Relaxed structures from a DFT study of the reaction O-H* + Ti(OiPr)4 → O-Ti(OiPr)3* + iPrOH (first ligand exchange) on hydroxylated wurtzite ZnO(0001), with 5.6 bridging OH per nm²

They can include metastable forms and reference structures, such as a clean host or a free molecule. Learned potentials proposed many of the starting structures, and made any amorphous part.

A slab (C9H32O57TiZn48), relaxed in r2SCAN+rVV10 with the first 54 atoms held:
147
Lattice="11.174 0 0 -5.587 9.677 0 0 0 32.5" pbc="T T F"
H 0.863 1.576 6
H 6.45 1.576 6
H 0.863 4.802 6
H 6.45 4.801 6
H 0.863 8.027 6
H 6.45 8.027 6
O 0.86 1.577 6.964
O 6.447 1.577 6.964
O 3.672 3.197 6.997
O 9.259 3.197 6.997
O 0.86 4.803 6.964
O 6.447 4.803 6.964
O -1.915 6.423 6.997
O 3.672 6.423 6.997
O 0.86 8.028 6.964
O 6.447 8.029 6.964
O -1.915 9.648 6.997
O 3.672 9.649 6.997
Zn 4.475 1.585 7.592
Zn 10.062 1.585 7.592
Zn 1.898 3.19 7.625
Zn 7.486 3.19 7.625
Zn -1.112 4.81 7.592
Zn 4.475 4.81 7.592
Zn -3.689 6.416 7.625
Zn 1.899 6.416 7.625
Zn -1.112 8.036 7.592
Zn 4.475 8.036 7.592
Zn -3.689 9.642 7.625
Zn 1.898 9.642 7.625
O 4.606 1.587 9.586
O 10.193 1.587 9.586
O 1.751 3.179 9.559
O 7.339 3.179 9.559
O -0.981 4.812 9.586
O 4.606 4.812 9.586
O 1.752 6.405 9.559
O 7.339 6.405 9.559
O -0.981 8.038 9.586
O 4.606 8.038 9.586
O -3.836 9.63 9.559
O 1.751 9.63 9.559
Zn 3.638 3.2 10.166
Zn 9.225 3.2 10.166
Zn -1.949 6.425 10.166
Zn 3.638 6.425 10.166
Zn -1.949 9.651 10.166
Zn 3.638 9.651 10.166
Zn 0.864 1.565 10.272
Zn 6.451 1.565 10.272
Zn 0.864 4.791 10.272
Zn 6.451 4.79 10.272
Zn 0.864 8.016 10.272
Zn 6.451 8.016 10.272
O 3.622 3.155 12.132
O 9.203 3.224 12.125
O -1.993 6.447 12.132
O 3.576 6.403 12.138
O -1.994 9.615 12.134
O 3.586 9.655 12.131
O 0.875 1.567 12.213
O 6.475 1.6 12.24
O 0.9 4.782 12.239
O 6.454 4.812 12.211
O 6.429 8.032 12.209
O 0.889 8.022 12.255
Zn 4.559 1.533 12.727
Zn 10.144 1.593 12.69
Zn -1.021 4.844 12.699
Zn 4.551 4.793 12.701
Zn 4.533 8.028 12.706
Zn -1.025 8.033 12.785
Zn 1.813 3.148 12.908
Zn 7.396 3.233 12.903
Zn 7.355 6.433 12.905
Zn -3.815 9.624 12.922
Zn 1.785 9.656 12.928
Zn 1.781 6.399 12.958
O 10.104 1.636 14.617
O 4.511 4.746 14.63
O -1.001 4.922 14.633
O 4.426 8.022 14.634
O 4.579 1.435 14.671
O -0.981 8.027 14.729
O 1.873 3.077 14.904
O 7.456 3.315 14.899
O 7.301 6.456 14.859
O -3.866 9.608 14.878
O 7.375 0.06 14.952
O 1.767 6.34 15.015
Zn 9.305 0.014 15.333
Zn 3.775 3.089 15.329
Zn -1.815 3.288 15.324
Zn 6.377 1.729 15.393
Zn 0.775 4.655 15.418
Zn -1.989 6.449 15.367
Zn 3.707 6.365 15.356
Zn -1.976 9.576 15.43
Zn 0.819 8.049 15.491
Zn 0.683 1.534 15.554
Zn 6.275 4.859 15.562
Zn 6.217 8.028 15.552
O -0.202 3.278 16.643
O 10.872 0.001 16.679
O 5.393 3.087 16.657
O 5.287 6.385 16.68
O -1.703 6.442 17.26
H 7.394 0.288 17.416
O 0.541 8.344 17.411
O -1.88 9.426 17.368
H 5.301 2.949 17.605
H -0.328 3.457 17.581
H 5.233 6.375 17.64
H 5.171 9.671 17.633
H 3.174 7.916 17.653
H 2.883 0.009 17.788
C 1.464 9.17 18.107
H -4.188 8.13 18.217
Ti -1.174 7.663 18.345
C 2.671 8.345 18.527
H 0.86 5.228 18.636
H -1.535 4.594 18.948
H 5.496 0.715 18.971
H 3.396 8.954 19.074
H 2.335 7.532 19.172
C 6.388 0.175 19.296
H 6.945 5.938 19.328
C -3.969 8.078 19.303
H 1.497 0.56 19.532
O -2.59 8.019 19.513
C 0.348 5.433 19.599
O -0.132 6.75 19.591
H 5.458 6.846 19.724
H 7.076 0.884 19.763
H -0.456 3.414 19.757
C -0.811 4.45 19.753
C 6.547 6.814 19.845
H 5.556 9.392 19.862
C -4.531 9.334 19.965
H 0.517 9.116 20.053
H 2.199 5.944 20.612
H 1.746 4.238 20.749
H -1.319 4.636 20.702
C 1.358 5.259 20.726
H 6.766 6.712 20.91
H -4.291 9.324 21.03
H 0.876 5.47 21.683

A slab (C9H32O57TiZn48), relaxed in r2SCAN+rVV10 with the first 54 atoms held:
147
Lattice="11.174 0 0 -5.587 9.677 0 0 0 32.5" pbc="T T F"
H 0.863 1.576 6
H 6.45 1.576 6
H 0.863 4.802 6
H 6.45 4.802 6
H 0.863 8.027 6
H 6.45 8.027 6
O 0.86 1.577 6.964
O 6.447 1.577 6.964
O 3.672 3.197 6.997
O 9.259 3.197 6.997
O 0.86 4.803 6.964
O 6.447 4.803 6.964
O -1.915 6.423 6.997
O 3.672 6.423 6.997
O 0.86 8.028 6.964
O 6.447 8.029 6.964
O -1.915 9.648 6.997
O 3.672 9.648 6.997
Zn 4.475 1.585 7.592
Zn 10.062 1.585 7.592
Zn 1.898 3.19 7.626
Zn 7.486 3.19 7.626
Zn -1.112 4.81 7.592
Zn 4.475 4.81 7.592
Zn -3.688 6.416 7.626
Zn 1.898 6.416 7.626
Zn -1.112 8.036 7.592
Zn 4.475 8.036 7.592
Zn -3.688 9.642 7.626
Zn 1.898 9.642 7.626
O 4.606 1.587 9.586
O 10.193 1.587 9.586
O 1.752 3.179 9.559
O 7.339 3.179 9.559
O -0.981 4.812 9.586
O 4.606 4.812 9.586
O 1.752 6.405 9.559
O 7.339 6.405 9.559
O -0.981 8.038 9.586
O 4.606 8.038 9.586
O -3.836 9.63 9.559
O 1.752 9.63 9.559
Zn 3.638 3.2 10.166
Zn 9.225 3.2 10.166
Zn -1.949 6.425 10.166
Zn 3.638 6.425 10.166
Zn -1.949 9.651 10.166
Zn 3.638 9.651 10.166
Zn 0.864 1.565 10.272
Zn 6.451 1.565 10.272
Zn 0.864 4.791 10.272
Zn 6.451 4.79 10.272
Zn 0.864 8.016 10.272
Zn 6.451 8.016 10.272
O 3.617 3.163 12.125
O 9.207 3.229 12.13
O -1.992 6.448 12.132
O 3.584 6.406 12.133
O -1.99 9.613 12.13
O 3.576 9.659 12.138
O 0.868 1.565 12.211
O 6.488 1.593 12.239
O 0.892 4.777 12.239
O 6.459 4.807 12.212
O 6.426 8.022 12.206
O 0.89 8.029 12.256
Zn 4.566 1.542 12.698
Zn 10.139 1.593 12.701
Zn -1.026 4.85 12.72
Zn 4.556 4.793 12.698
Zn 4.531 8.035 12.707
Zn -1.022 8.029 12.788
Zn 1.81 3.143 12.906
Zn 7.399 3.228 12.91
Zn 1.785 6.397 12.937
Zn 7.357 6.429 12.911
Zn -3.819 9.619 12.9
Zn 1.781 9.654 12.96
O 4.587 1.462 14.628
O 10.098 1.638 14.629
O 4.516 4.748 14.626
O 4.424 8.038 14.635
O -1.004 4.941 14.661
O -0.979 8.027 14.734
O 1.87 3.063 14.902
O 7.46 3.304 14.905
O 7.304 6.449 14.864
O -3.87 9.598 14.852
O 7.351 0.039 15.018
O 1.786 6.324 14.967
Zn 3.774 3.091 15.332
Zn -1.812 3.294 15.335
Zn 3.722 6.372 15.34
Zn 9.293 0.019 15.358
Zn 6.361 1.724 15.419
Zn 0.789 4.649 15.398
Zn -1.984 6.471 15.409
Zn -1.988 9.612 15.365
Zn 0.815 8.011 15.508
Zn 0.69 1.518 15.556
Zn 6.276 4.849 15.553
Zn 6.22 8.032 15.552
O 5.386 3.093 16.648
O 10.877 0 16.671
O -0.197 3.301 16.66
O 5.305 6.393 16.681
O -1.872 6.573 17.348
O -1.697 9.631 17.256
H 1.783 6.118 17.429
O 0.542 7.759 17.448
H 10.844 0.014 17.632
H 5.256 2.904 17.583
H -0.298 3.448 17.606
H 5.204 6.416 17.637
H 3.186 8.134 17.66
H -2.709 6.415 17.8
C 1.46 6.91 18.131
Ti -1.238 8.334 18.294
C 2.681 7.718 18.538
H 6.414 0.936 18.79
H 4.071 1.796 18.914
H 1.583 0.417 18.974
H -0.099 5.7 19.004
H 3.401 7.102 19.087
H 2.37 8.543 19.18
C 0.803 6.227 19.322
H 5.965 8.834 19.342
O -2.713 7.845 19.37
C 5.815 0.809 19.714
H 5.216 2.901 19.743
O -0.386 9.223 19.696
C 4.756 1.907 19.758
H 1.489 5.503 19.769
C -4.429 9.475 19.769
H 0.536 6.96 20.087
C -3.346 8.591 20.378
H 0.699 0.445 20.521
H 4.177 1.822 20.681
H 7.493 0.108 20.894
C 6.746 0.902 20.915
H 7.262 1.864 20.938
H -2.597 9.236 20.864
H 6.504 6.991 20.951
C -3.923 7.641 21.416
H 6.167 0.794 21.835
H -3.134 7.013 21.832
H -4.4 8.188 22.232

A slab (C12H40O58TiZn48), relaxed in r2SCAN+rVV10 with the first 54 atoms held:
159
Lattice="11.174 0 0 -5.587 9.677 0 0 0 30" pbc="T T F"
H 0.863 1.576 6
H 6.45 1.576 6
H 0.863 4.802 6
H 6.45 4.801 6
H 0.863 8.027 6
H 6.45 8.027 6
O 0.86 1.577 6.964
O 6.447 1.577 6.964
O 3.672 3.197 6.997
O 9.259 3.197 6.997
O 0.86 4.803 6.964
O 6.447 4.803 6.964
O -1.915 6.423 6.997
O 3.672 6.423 6.997
O 0.86 8.028 6.964
O 6.447 8.029 6.964
O -1.915 9.648 6.997
O 3.672 9.649 6.997
Zn 4.475 1.585 7.592
Zn 10.062 1.585 7.592
Zn 1.898 3.19 7.625
Zn 7.486 3.19 7.625
Zn -1.112 4.81 7.592
Zn 4.475 4.81 7.592
Zn -3.689 6.416 7.625
Zn 1.899 6.416 7.625
Zn -1.112 8.036 7.592
Zn 4.475 8.036 7.592
Zn -3.689 9.642 7.625
Zn 1.898 9.642 7.625
O 4.606 1.587 9.586
O 10.193 1.587 9.586
O 1.751 3.179 9.559
O 7.339 3.179 9.559
O -0.981 4.812 9.586
O 4.606 4.812 9.586
O 1.752 6.405 9.559
O 7.339 6.405 9.559
O -0.981 8.038 9.586
O 4.606 8.038 9.586
O -3.836 9.63 9.559
O 1.751 9.63 9.559
Zn 3.638 3.2 10.166
Zn 9.225 3.2 10.166
Zn -1.949 6.425 10.166
Zn 3.638 6.425 10.166
Zn -1.949 9.651 10.166
Zn 3.638 9.651 10.166
Zn 0.864 1.565 10.272
Zn 6.451 1.565 10.272
Zn 0.864 4.791 10.272
Zn 6.451 4.79 10.272
Zn 0.864 8.016 10.272
Zn 6.451 8.016 10.272
O 3.609 3.166 12.124
O 9.186 3.226 12.142
O -1.965 6.443 12.12
O 3.593 6.393 12.139
O -1.999 9.607 12.124
O 3.578 9.656 12.139
O 0.863 1.567 12.216
O 6.487 1.596 12.238
O 0.884 4.774 12.239
O 6.457 4.809 12.229
O 0.911 8.031 12.239
O 6.422 8.047 12.202
Zn 4.559 1.54 12.684
Zn 10.133 1.592 12.705
Zn -1.027 4.838 12.73
Zn 4.546 4.78 12.722
Zn 4.526 8.03 12.712
Zn 7.381 6.457 12.846
Zn -0.999 8.036 12.758
Zn 1.805 3.147 12.915
Zn 7.383 3.217 12.935
Zn 1.782 6.397 12.938
Zn -3.814 9.632 12.922
Zn 1.78 9.655 12.968
O 4.561 1.443 14.596
O 10.075 1.635 14.636
O 4.438 8.013 14.643
O 4.533 4.701 14.67
O -1.035 4.914 14.675
O -0.928 8.023 14.687
O 7.376 6.53 14.792
O 1.85 3.069 14.909
O 1.786 6.307 14.944
O -3.849 9.617 14.884
O 7.356 0.045 15.002
O 7.394 3.307 14.982
Zn 3.717 6.348 15.344
Zn 3.751 3.048 15.374
Zn -1.846 3.275 15.354
Zn 0.774 4.66 15.404
Zn 6.353 4.961 15.38
Zn -1.938 6.504 15.403
Zn -1.962 9.564 15.365
Zn 3.696 9.673 15.365
Zn 6.312 1.675 15.459
Zn 0.67 1.534 15.561
Zn 0.805 8.011 15.561
Zn 6.234 8.047 15.552
O 5.409 6.344 16.631
O 10.864 0 16.671
O -0.233 3.311 16.683
O 5.082 2.571 16.838
H 2.99 7.679 17.113
O -1.32 9.487 17.19
O -1.691 6.757 17.302
H 4.535 0.713 17.428
H 2.142 5.352 17.351
O 0.978 7.812 17.483
H 10.794 0.013 17.63
H 5.339 3.124 17.581
H -0.271 3.397 17.641
H 5.421 6.344 17.593
H -1.441 5.94 17.745
C 2.273 7.449 17.932
H -3.839 8.288 18.048
C 2.371 5.956 18.239
H 3.378 5.687 18.575
Ti -0.767 8.135 18.654
H 2.64 9.342 18.907
H 6.735 2.106 18.976
H 1.65 5.702 19.016
C 2.722 8.276 19.126
H 1.554 0.751 19.245
H 7.292 6.134 19.233
C -3.747 8.287 19.152
H 3.76 8.036 19.371
H 4.362 1.457 19.491
H 5.728 6.962 19.485
O -2.402 8.332 19.498
H -1.781 4.441 19.57
O 0.025 9.512 19.582
H 5.65 9.496 19.554
O -0.286 6.635 19.652
C 6.805 7 19.686
C -4.44 9.526 19.709
C 6.362 2.058 20.003
H 2.098 8.068 19.996
C 5.202 1.072 20.096
H -0.151 4.026 20.155
H 6.059 3.06 20.321
C -1.093 4.519 20.418
H 7.185 1.729 20.642
C -0.837 5.982 20.765
H 6.936 6.945 20.77
H -4.267 9.587 20.786
H -1.796 6.46 21.015
H -1.537 3.979 21.258
C 4.72 0.896 21.528
H 3.914 0.162 21.554
H 1.071 5.666 21.723
H 4.356 1.84 21.941
C 0.107 6.128 21.95
H 5.542 0.536 22.152
H 0.274 7.186 22.16
H -0.304 5.654 22.844

A slab (C12H40O58TiZn48), relaxed in r2SCAN+rVV10 with the first 54 atoms held:
159
Lattice="11.174 0 0 -5.587 9.677 0 0 0 30" pbc="T T F"
H 0.863 1.576 6
H 6.45 1.576 6
H 0.863 4.802 6
H 6.45 4.801 6
H 0.863 8.027 6
H 6.45 8.027 6
O 0.86 1.577 6.964
O 6.447 1.577 6.964
O 3.672 3.197 6.997
O 9.259 3.197 6.997
O 0.86 4.803 6.964
O 6.447 4.803 6.964
O -1.915 6.423 6.997
O 3.672 6.423 6.997
O 0.86 8.028 6.964
O 6.447 8.029 6.964
O -1.915 9.648 6.997
O 3.672 9.649 6.997
Zn 4.475 1.585 7.592
Zn 10.062 1.585 7.592
Zn 1.898 3.19 7.625
Zn 7.486 3.19 7.625
Zn -1.112 4.81 7.592
Zn 4.475 4.81 7.592
Zn -3.689 6.416 7.625
Zn 1.899 6.416 7.625
Zn -1.112 8.036 7.592
Zn 4.475 8.036 7.592
Zn -3.689 9.642 7.625
Zn 1.898 9.642 7.625
O 4.606 1.587 9.586
O 10.193 1.587 9.586
O 1.751 3.179 9.559
O 7.339 3.179 9.559
O -0.981 4.812 9.586
O 4.606 4.812 9.586
O 1.752 6.405 9.559
O 7.339 6.405 9.559
O -0.981 8.038 9.586
O 4.606 8.038 9.586
O -3.836 9.63 9.559
O 1.751 9.63 9.559
Zn 3.638 3.2 10.166
Zn 9.225 3.2 10.166
Zn -1.949 6.425 10.166
Zn 3.638 6.425 10.166
Zn -1.949 9.651 10.166
Zn 3.638 9.651 10.166
Zn 0.864 1.565 10.272
Zn 6.451 1.565 10.272
Zn 0.864 4.791 10.272
Zn 6.451 4.79 10.272
Zn 0.864 8.016 10.272
Zn 6.451 8.016 10.272
O 3.61 3.164 12.128
O 9.201 3.229 12.134
O -1.983 6.445 12.127
O 3.586 6.405 12.132
O -1.993 9.616 12.133
O 3.577 9.66 12.137
O 0.869 1.561 12.217
O 6.483 1.594 12.242
O 0.886 4.775 12.239
O 6.458 4.809 12.215
O 0.902 8.032 12.242
O 6.43 8.032 12.208
Zn 4.562 1.545 12.704
Zn 10.137 1.593 12.7
Zn -1.027 4.847 12.728
Zn 4.551 4.793 12.697
Zn 4.532 8.035 12.704
Zn -1.007 8.031 12.761
Zn 1.804 3.147 12.91
Zn 7.393 3.226 12.913
Zn 1.782 6.399 12.937
Zn 7.366 6.435 12.894
Zn -3.815 9.621 12.92
Zn 1.781 9.651 12.964
O 4.571 1.476 14.638
O 10.089 1.638 14.63
O 4.516 4.742 14.629
O 4.44 8.036 14.633
O -1.023 4.932 14.672
O -0.944 8.026 14.696
O 7.338 6.465 14.843
O 1.847 3.066 14.912
O 7.435 3.305 14.924
O 1.78 6.319 14.944
O -3.848 9.599 14.888
O 7.352 0.044 15.006
Zn 3.75 3.103 15.338
Zn -1.829 3.285 15.339
Zn 3.713 6.373 15.328
Zn 9.283 0.008 15.359
Zn 6.352 1.711 15.418
Zn 0.777 4.667 15.405
Zn -1.966 6.501 15.401
Zn -1.96 9.577 15.355
Zn 6.29 4.871 15.516
Zn 0.675 1.522 15.556
Zn 0.797 8.011 15.56
Zn 6.228 8.022 15.555
O 5.353 6.378 16.646
O 10.857 0.01 16.675
O 5.316 3.016 16.693
O -0.233 3.324 16.684
H 2.972 7.675 17.123
O -1.334 9.477 17.192
H 2.145 5.344 17.348
O -1.683 6.747 17.308
H 4.508 0.675 17.506
O 0.959 7.793 17.491
H 10.782 0.032 17.634
H -0.284 3.406 17.642
H 5.311 6.375 17.607
H 5.285 3.033 17.655
H -1.431 5.916 17.725
C 2.257 7.437 17.94
H -3.856 8.263 18.057
C 2.36 5.943 18.242
H 3.363 5.678 18.586
Ti -0.772 8.102 18.661
H 6.755 2.098 18.908
H 2.619 9.328 18.921
H 1.633 5.683 19.01
C 2.702 8.262 19.138
H 7.281 6.104 19.23
C -3.758 8.258 19.16
H 1.541 0.721 19.268
H 4.354 1.468 19.383
H 3.741 8.025 19.382
H -1.82 4.472 19.531
H 5.724 6.929 19.504
O -2.41 8.308 19.499
O 0.008 9.52 19.562
H 5.639 9.462 19.565
O -0.28 6.637 19.691
C 6.801 6.968 19.694
C -4.452 9.493 19.725
C 6.35 2.076 19.924
C 5.183 1.096 20.019
H 2.079 8.05 20.007
H -0.197 4.01 20.099
H 6.045 3.088 20.207
C -1.13 4.509 20.379
H 7.153 1.76 20.593
C -0.848 5.955 20.778
H 6.945 6.909 20.776
H -4.283 9.547 20.803
H -1.799 6.442 21.04
H -1.582 3.95 21.202
C 4.654 0.983 21.442
H 3.848 0.251 21.473
H 1.049 5.562 21.732
H 4.281 1.944 21.803
C 0.094 6.04 21.97
H 5.457 0.648 22.104
H 0.285 7.086 22.215
H -0.332 5.547 22.846

A slab (C12H40O58TiZn48), relaxed in r2SCAN+rVV10 with the first 54 atoms held:
159
Lattice="11.174 0 0 -5.587 9.677 0 0 0 30" pbc="T T F"
H 0.863 1.576 6
H 6.45 1.576 6
H 0.863 4.802 6
H 6.45 4.801 6
H 0.863 8.027 6
H 6.45 8.027 6
O 0.86 1.577 6.964
O 6.447 1.577 6.964
O 3.672 3.197 6.997
O 9.259 3.197 6.997
O 0.86 4.803 6.964
O 6.447 4.803 6.964
O -1.915 6.423 6.997
O 3.672 6.423 6.997
O 0.86 8.028 6.964
O 6.447 8.029 6.964
O -1.915 9.648 6.997
O 3.672 9.649 6.997
Zn 4.475 1.585 7.592
Zn 10.062 1.585 7.592
Zn 1.898 3.19 7.625
Zn 7.486 3.19 7.625
Zn -1.112 4.81 7.592
Zn 4.475 4.81 7.592
Zn -3.689 6.416 7.625
Zn 1.899 6.416 7.625
Zn -1.112 8.036 7.592
Zn 4.475 8.036 7.592
Zn -3.689 9.642 7.625
Zn 1.898 9.642 7.625
O 4.606 1.587 9.586
O 10.193 1.587 9.586
O 1.751 3.179 9.559
O 7.339 3.179 9.559
O -0.981 4.812 9.586
O 4.606 4.812 9.586
O 1.752 6.405 9.559
O 7.339 6.405 9.559
O -0.981 8.038 9.586
O 4.606 8.038 9.586
O -3.836 9.63 9.559
O 1.751 9.63 9.559
Zn 3.638 3.2 10.166
Zn 9.225 3.2 10.166
Zn -1.949 6.425 10.166
Zn 3.638 6.425 10.166
Zn -1.949 9.651 10.166
Zn 3.638 9.651 10.166
Zn 0.864 1.565 10.272
Zn 6.451 1.565 10.272
Zn 0.864 4.791 10.272
Zn 6.451 4.79 10.272
Zn 0.864 8.016 10.272
Zn 6.451 8.016 10.272
O 3.603 3.159 12.144
O 9.194 3.215 12.122
O 3.579 6.409 12.137
O -2.001 6.457 12.128
O -1.969 9.622 12.121
O 3.592 9.67 12.136
O 0.873 1.564 12.23
O 6.463 1.602 12.24
O 0.9 4.779 12.237
O 6.456 4.816 12.218
O 0.907 8.022 12.234
O 6.429 8.002 12.207
Zn 4.554 1.544 12.744
Zn 10.135 1.603 12.717
Zn -1.029 4.844 12.674
Zn 4.55 4.797 12.7
Zn 4.531 8.035 12.705
Zn -1 8.032 12.759
Zn 1.798 3.159 12.93
Zn 7.39 3.229 12.909
Zn 7.363 6.42 12.943
Zn -3.792 9.594 12.857
Zn 1.78 9.655 12.932
Zn 1.779 6.402 12.959
O 4.494 4.76 14.629
O -1.03 4.921 14.585
O 4.446 8.057 14.634
O 4.536 1.463 14.695
O 10.125 1.674 14.666
O -0.925 8.048 14.685
O -3.804 9.531 14.806
O 7.37 0.073 14.928
O 7.434 3.308 14.901
O 7.338 6.435 14.92
O 1.809 3.077 14.976
O 1.766 6.341 14.992
Zn 9.299 0.035 15.331
Zn 3.739 3.123 15.35
Zn 3.686 6.398 15.348
Zn 0.765 1.427 15.383
Zn 6.355 1.721 15.386
Zn -1.843 3.321 15.364
Zn 0.724 4.707 15.44
Zn -1.94 6.493 15.362
Zn -1.939 9.545 15.435
Zn 6.252 4.846 15.579
Zn 0.809 8.039 15.575
Zn 6.23 8.016 15.565
O 10.994 0.048 16.657
O 5.353 3.123 16.664
O 5.228 6.418 16.67
O -0.493 3.768 16.822
O -1.02 6.526 17.075
H 2.992 8.714 17.159
H 7.472 1.261 17.31
H -0.828 5.607 17.328
O -1.766 9.134 17.32
O 1.006 8.357 17.485
H 10.944 0.032 17.618
H 5.327 3.014 17.619
H -0.222 3.203 17.551
H 5.115 6.457 17.624
H 3.665 0.217 17.888
H -3.664 7.245 17.868
C 2.232 8.884 17.952
C 7.737 0.708 18.219
H -2.815 4.946 18.173
H 6.623 4.978 18.529
H 8.697 1.1 18.568
H 1.571 4.392 18.629
Ti -0.676 7.827 18.644
C 7.603 5.337 18.858
C -3.525 6.864 18.898
H 6.971 0.9 18.97
H 2.822 7.086 18.996
C 2.753 8.158 19.184
H -0.789 4.763 19.374
O -2.299 7.306 19.384
H 3.74 8.546 19.448
H 3.78 1.835 19.489
O 0.288 6.501 19.489
H 5.552 7.066 19.496
C 1.292 4.348 19.687
O -0.382 9.277 19.747
C 6.544 7.424 19.786
H -4.633 8.516 19.751
H 7.802 4.933 19.854
C 0.051 5.199 19.939
H 2.704 0.513 20.006
H 1.12 3.304 19.964
H 2.079 8.302 20.028
C 3.502 1.188 20.328
H 2.133 4.724 20.276
C 4.7 0.371 20.801
H 6.716 7.12 20.821
H 5.494 1.073 21.111
H 3.117 1.826 21.126
C -0.333 5.225 21.412
H -1.218 5.846 21.547
H -2.035 8.469 21.699
H -0.543 4.219 21.783
H 0.484 5.651 21.999
C -1.243 9.163 21.986
H -0.373 8.58 22.291
H 4.008 0.085 22.835

A slab (C12H40O58TiZn48), relaxed in r2SCAN+rVV10 with the first 54 atoms held:
159
Lattice="11.174 0 0 -5.587 9.677 0 0 0 30" pbc="T T F"
H 0.863 1.576 6
H 6.45 1.576 6
H 0.863 4.802 6
H 6.45 4.802 6
H 0.863 8.027 6
H 6.45 8.027 6
O 0.86 1.577 6.964
O 6.447 1.577 6.964
O 3.672 3.197 6.997
O 9.259 3.197 6.997
O 0.86 4.803 6.964
O 6.447 4.803 6.964
O -1.915 6.423 6.997
O 3.672 6.423 6.997
O 0.86 8.028 6.964
O 6.447 8.029 6.964
O -1.915 9.648 6.997
O 3.672 9.648 6.997
Zn 4.475 1.585 7.592
Zn 10.062 1.585 7.592
Zn 1.898 3.19 7.626
Zn 7.486 3.19 7.626
Zn -1.112 4.81 7.592
Zn 4.475 4.81 7.592
Zn -3.688 6.416 7.626
Zn 1.898 6.416 7.626
Zn -1.112 8.036 7.592
Zn 4.475 8.036 7.592
Zn -3.688 9.642 7.626
Zn 1.898 9.642 7.626
O 4.606 1.587 9.586
O 10.193 1.587 9.586
O 1.752 3.179 9.559
O 7.339 3.179 9.559
O -0.981 4.812 9.586
O 4.606 4.812 9.586
O 1.752 6.405 9.559
O 7.339 6.405 9.559
O -0.981 8.038 9.586
O 4.606 8.038 9.586
O -3.836 9.63 9.559
O 1.752 9.63 9.559
Zn 3.638 3.2 10.166
Zn 9.225 3.2 10.166
Zn -1.949 6.425 10.166
Zn 3.638 6.425 10.166
Zn -1.949 9.651 10.166
Zn 3.638 9.651 10.166
Zn 0.864 1.565 10.272
Zn 6.451 1.565 10.272
Zn 0.864 4.791 10.272
Zn 6.451 4.79 10.272
Zn 0.864 8.016 10.272
Zn 6.451 8.016 10.272
O 9.173 0.002 12.128
O 3.585 3.223 12.133
O 9.214 3.174 12.144
O -1.968 6.363 12.138
O 3.61 6.449 12.136
O -2.016 9.644 12.125
O 0.896 1.573 12.246
O 6.426 1.576 12.203
O 0.891 4.826 12.238
O 6.452 4.785 12.218
O 0.873 8.018 12.206
O 6.478 8.006 12.241
Zn 4.526 1.59 12.692
Zn 4.549 4.827 12.72
Zn -1.038 8.023 12.655
Zn 4.552 8.074 12.7
Zn 10.166 1.569 12.782
Zn -1.001 4.768 12.783
Zn 1.78 3.21 12.944
Zn 7.378 3.163 12.874
Zn 1.803 6.443 12.943
Zn 7.392 6.373 12.897
Zn -3.808 9.627 12.95
Zn 1.756 9.644 12.893
O 4.431 1.609 14.619
O -1.114 8.022 14.565
O 4.563 8.179 14.632
O 10.23 1.536 14.73
O -0.964 4.688 14.744
O 4.537 4.882 14.664
O 7.373 3.128 14.835
O 1.672 9.664 14.84
O 1.789 3.263 14.944
O 7.419 6.291 14.906
O 1.868 6.535 14.936
O -3.823 9.562 14.995
Zn 3.702 3.254 15.343
Zn -1.846 6.369 15.312
Zn -1.878 9.628 15.329
Zn 9.158 0 15.383
Zn 9.239 3.117 15.36
Zn 3.772 6.539 15.357
Zn 6.348 7.894 15.409
Zn 0.843 1.599 15.517
Zn 6.225 1.58 15.513
Zn 6.325 4.708 15.491
Zn 0.631 8.091 15.548
Zn 0.829 4.971 15.574
O 5.381 3.209 16.645
O -0.365 6.589 16.625
O 5.26 0.003 16.691
O 5.322 6.678 16.719
O 9.028 0.266 17.304
H 9.382 1.68 17.35
O 9.587 2.713 17.28
H -2.834 4.917 17.399
H -3.694 9.652 17.41
O 0.853 1.736 17.521
H -0.454 6.211 17.509
H 2.262 6.303 17.536
H 8.106 0.166 17.565
H 5.389 3.176 17.606
O 1.238 4.536 17.628
H 5.114 7.021 17.594
H -0.502 9.619 17.634
H 3.863 4.466 17.939
C 1.543 0.673 18.19
H 3.42 1.745 18.232
H -2.215 7.232 18.162
Ti -0.134 3.368 18.296
C 2.03 5.54 18.295
C -2.618 5.118 18.468
H -3.911 6.834 18.471
H 5.311 9.251 18.551
O -1.267 4.815 18.711
C -2.883 6.592 18.744
C 3.319 4.904 18.776
C 2.769 1.198 18.92
H 7.776 3.188 19.035
H 6.586 4.51 19.102
H 0.425 6.77 19.138
C -4.983 9.583 19.107
H 3.962 5.653 19.246
C 7.628 4.237 19.293
H 3.335 0.368 19.354
C 1.318 6.231 19.449
H 3.1 4.126 19.51
H -4.468 8.725 19.542
H 2.467 1.867 19.728
H -2.735 6.81 19.805
H 0.265 0.553 19.915
H 2.008 6.948 19.899
O 0.128 2.893 20.015
H 1.027 5.506 20.212
H 7.829 4.378 20.359
H 8.962 2.078 20.903
H -0.907 4.198 21.188
C -0.417 3.217 21.282
C 9.723 2.177 21.678
H 10.198 1.204 21.821
H 1.456 4.044 21.983
C 0.717 3.302 22.289
H 1.215 2.333 22.373
H 9.234 2.462 22.613
H 0.335 3.581 23.273
